Calculations on Li4Zr4O3 in R-3m with r2SCAN yield a crystal density of 5.12 g/cm3, a signed distance to the hull of all other phases (positive above) of 73 meV atom⁻¹, a cohesive energy per atom of 4.98 eV atom⁻¹ and a density of states at the Fermi energy of 0.28 per eV per atom.